Computed values

We ran RPBE on Al on the Si site (site 1 of 2) in tr6-CaSi2 (1-in-16 replacement) (remark: doubtful: it includes the strain energy of another functional's geometry) and found that its energy of substitution is 0.20 eV.
We ran SevenNet-l3i5 (machine-learned potential) on Hf on the Ti site in TiO2 (space group #152) (1-in-9 replacement) and found that its energy of substitution is -0.81 eV.
We ran optB88-vdW on As on the Se site in wurtzite CdSe (1-in-18 replacement) (remark: doubtful: it includes the strain energy of another functional's geometry) and found that its energy of substitution is 2.07 eV.
When Sb substituting for Ge in B20 RuGe (space group P213) (1 in 16) is calculated with GGA-PBEsol, the energy of substitution is 0.99 eV.
We ran MACE-MPA-0 (machine-learned potential) on Ge substituting for Ga in ScGaAl2O6 (space group R3) (1 in 4) and found that its energy of substitution is 1.01 eV.
When Ru substituting for Co in TiNbCo4 (space group F-43m) (1 in 16) is calculated with GGA-PBE, the energy of substitution is 0.19 eV.
We ran AM05 on Tc on the Re site in ReRbO4 (space group #15) (1-in-4 replacement) (remark: doubtful: it includes the strain energy of another functional's geometry) and found that its energy of substitution is 1.03 eV.
When Ge on the Bi site (site 2 of 2) in Bi3Ga4Sb (space group #107) (1-in-12 replacement) is calculated with GGA-PBE, the energy of substitution is 0.42 eV.
When Ge on the P site in Zn2SrP2 (space group #164) (1-in-12 replacement) is calculated with PET-OMat-S (machine-learned potential), the energy of substitution is 1.60 eV.
When Ga on the Sn site in SnPb2Se2Te (space group #12) (1-in-5 replacement) is calculated with r²SCAN, the energy of substitution is 0.23 eV.
We ran SevenNet-l3i5 (machine-learned potential) on P on the C site (site 1 of 3) in moissanite-6H (SiC) (1-in-24 replacement) and found that its energy of substitution is 1.37 eV.
We ran GGA-PBE on Zr on the Hf site in Hf2S (space group #194) (1-in-16 replacement) and found that its energy of substitution is -0.07 eV.
When Te substituting for Br in Be2YN2Br (space group P-6m2) (1 in 4) is calculated with GGA-PBE, the energy of substitution is 0.91 eV.
When Se on the P site in GaP (1-in-16 replacement) is calculated with GGA-PBE, the energy of substitution is 0.76 eV.
When Hf on the Ta site in trirutile Ta2MgO6 (1-in-8 replacement) is calculated with PET-OMat-S (machine-learned potential), the energy of substitution is 0.17 eV.
When Sb on the Pb site in TaPb2ScO6 (space group #38) (1-in-6 replacement) is calculated with SevenNet-l3i5 (machine-learned potential), the energy of substitution is 0.66 eV.
We ran GGA-PBE on substitutional B in Ge (space group #206) (1-in-32 replacement) and found that its energy of substitution is 0.96 eV.
When Zn substituting for Al (6-fold site) in MgAl2O4 (space group Imma) (1 in 8) is calculated with MACE-MPA-0 (machine-learned potential), the energy of substitution is 4.88 eV.
We ran GGA-PBE on I substituting for Te in Mg2TeSe (space group P-4m2) (1 in 8) and found that its energy of substitution is 1.15 eV.
When Se on the Te site in Hg2STe (space group #160) (1-in-7 replacement) is calculated with GGA-PBEsol, the energy of substitution is -0.25 eV.
We ran GGA-PBEsol on Mn on the Zn site in ZnCd2Te3 (space group #119) (1-in-5 replacement) (remark: doubtful) and found that its energy of substitution is 0.87 eV.
When O on the N site in GaScN2 (space group #166) (1-in-14 replacement) is calculated with GGA-PBEsol (remark: doubtful: it includes the strain energy of another functional's geometry), the energy of substitution is -2.09 eV.
We ran MACE-MPA-0 (machine-learned potential) on Ta on the Hf site (site 1 of 2) in Hf2GeSiO8 (space group #82) (1-in-4 replacement) and found that its energy of substitution is 2.16 eV.
We ran PBE+D3(BJ) on Cl on the Se site in In2SeS (space group #160) (1-in-7 replacement) (remark: doubtful) and found that its energy of substitution is 0.20 eV.
We ran GGA-PBE on Sr on the Ca site in infinite-layer CuCaO2 (1-in-8 replacement) (remark: doubtful: it includes the strain energy of another functional's geometry) and found that its energy of substitution is 0.24 eV.
We ran r²SCAN on Mg on the Al site in Ga3AlN4 (space group #215) (1-in-4 replacement) and found that its energy of substitution is 3.23 eV.
We ran SCAN on Ga on the Si site (site 2 of 2) in alpha-Si3N4 (1-in-12 replacement) (remark: doubtful: it includes the strain energy of another functional's geometry) and found that its energy of substitution is 4.00 eV.
When Ge on the As site (site 2 of 2) in Ta4As3P (space group #5) (1-in-12 replacement) is calculated with GGA-PBE (remark: doubtful), the energy of substitution is 0.98 eV.
We ran GGA-PBE on Sc on the Nb site in NbSiC2 (space group #186) (1-in-8 replacement) (remark: doubtful: it includes the strain energy of another functional's geometry) and found that its energy of substitution is -0.67 eV.
When Ir on the Pt site in pyrite-type PtSb2 (1-in-8 replacement) is calculated with GGA-PBEsol, the energy of substitution is 0.47 eV.
When Zn on the Cu site in CuRbTe (space group #129) (doped at 1 in 8, biaxially strained by +1% in the (001) plane) is calculated with GGA-PBE, the energy of substitution is 0.20 eV.
We ran r2SCAN+D3(BJ) on Al substituting for Si (site 1 of 4) in SnSi2C3 (space group Cm) (1 in 8) and found that its energy of substitution is 1.08 eV.